Computed values

Within LAK, C on O's site in a stack of amorphous HfO2 between Ru(0001) electrodes (1.3 Å from the electrode's outer plane at interface 1, at a site bonded to 3 Hf + 1 Ru, 10.5×10¹³ per cm²) (remark: one site in one model; the defect moves or rebonds away from this site; includes another atom's leaving its site; includes a wider rearrangement of the stack; far spins add noise; not checked against measurements) is found to have a formation energy E_form at the metal electrode's Fermi level (chemical potentials from graphite and the O2 molecule) of 4.11 eV.
a Mo vacancy in a stack of amorphous Al2O3 between Mo(110) electrodes with 6.2 more O per nm² (in the electrode's outer plane at interface 1, at a site bonded to 6 Mo + 3 O, 8.9×10¹³ per cm²) was studied in DFT-r2SCAN (remark: one site in one model; not checked against measurements), where its formation energy at the electrode's Fermi level (against bcc Mo) equals 1.34 eV.
Within DFT-PBEsol, interstitial O in a stack of amorphous Al2O3 between W(110) electrodes (2.2 Å from the electrode's outer plane at interface 1, 8.8×10¹³ per cm²) (remark: one site in one model; includes a wider rearrangement of the stack; not checked against measurements) is found to have an E_f(EF,electrode) relative to molecular O2 of -4.58 eV.
Within LAK, Cl_i in the Mo(110)/a-SiO2/Mo(110) stack with 1.8 excess O per nm² (interface #1, 1.9 Å from the electrode's outermost atomic layer, 8.9×10¹³/cm²) (remark: one site in one model; not checked against measurements) is found to have an E_f(EF,electrode) relative to molecular Cl2 of -2.84 eV.
substitutional H_O in the a-SiO2-based stack between Ru(0001) electrodes, O excess 1.1 nm⁻² (in a-SiO2, 10.3 Å from the outermost atomic plane of the electrode at interface 1, coordinated by 2 Si, 10.5×10¹³ cm⁻²) was studied in DFT-r2SCAN (remark: one site in one model; a lone defect's would differ; not checked against measurements), where its formation energy at the metal gate Fermi level, chemical potentials from H2 and O2 molecules equals 6.28 eV.
Within LAK, interstitial O in a TaN(001)/m-HfO2(001)/TaN(001) stack (interface #1, 1.9 Å from the electrode's outermost atomic layer, 7.5×10¹³/cm²) (remark: one site in one model; the defect moves or rebonds away from this site; not checked against measurements) is found to have an E_f(EF,electrode) relative to molecular O2 of -6.23 eV.
substitutional F at the O site in an amorphous HfO2 stack between TiN(111) electrodes with 5.2 extra O/nm² (N = 8.6×10¹³ cm⁻², 1.9 Å from the electrode's outermost plane at interface 1, site with 1 Hf and 3 Ti bonds) was studied in DFT-PBEsol (remark: one site in one model; the defect moves or rebonds away from this site; includes a wider rearrangement of the stack; not checked against measurements), where its formation energy at the metal gate Fermi level, chemical potentials from F2 and O2 molecules equals -0.96 eV.
Al on Ru's site in a stack of amorphous Al2O3 between Ru(0001) electrodes (in the electrode's outer plane at interface 1, at a site bonded to 1 O + 9 Ru, 10.5×10¹³ per cm²) was studied in LAK (remark: one site in one model; not checked against measurements), where its E_f(EF = electrode Fermi level) vs. fcc Al and hcp Ru equals -1.78 eV.
Within DFT-HSE06, Y on Zr's site in a stack of monoclinic ZrO2(010) between TiN(001) electrodes with 5.5 more O per nm² (2.9 Å from the electrode's outer plane at interface 1, at a site bonded to 7 O, 9.2×10¹³ per cm²) (remark: one site in one model; a hybrid's energy for a metal is a doubtful reference; not checked against measurements) is found to have a formation energy at the electrode's Fermi level (against hcp Y and hcp Zr) of -0.25 eV.
Within LAK, substitutional La on the Zr site in the TiN(111)/orthorhombic Hf0.5Zr0.5O2/TiN(111) stack with 5.6 extra O atoms per nm² (interface 1, orthorhombic Hf0.5Zr0.5O2 side, 5.2 Å from the electrode's outermost atomic plane, site with 7 bonds to O, sheet density 6.3×10¹³ cm⁻²) (remark: one site in one model; not checked against measurements) is found to have a formation energy E_form at the metal electrode's Fermi level (chemical potentials from dhcp La and hcp Zr) of -0.32 eV.
oxygen vacancy defect in an amorphous SiO2 capacitor with top and bottom Pt(111) electrodes (in a-SiO2, 5.8 Å from the outermost atomic plane of the electrode at interface 1, coordinated by 2 Si, 9.9×10¹³ cm⁻²) was studied in LAK (remark: one site in one model; includes a wider rearrangement of the stack; run without spin; not checked against measurements), where its E_f(EF,electrode) relative to molecular O2 equals 5.23 eV, its reaction energy for O scavenging from this site by the electrode, interstitial incorporation in its interior (negative = exothermic) equals 5.77 eV and its energy to move O from this site to the nearer interface (negative if favorable) equals 3.64 eV.
a Ti vacancy in a stack of amorphous SiO2 between TiN(001) electrodes with 1.7 more O per nm² (in the electrode's outer plane at interface 1, at a site bonded to 5 N, 8.6×10¹³ per cm²) was studied in DFT-PBEsol (remark: one site in one model; not checked against measurements), where its formation energy at the electrode's Fermi level (against hcp Ti) equals 4.13 eV.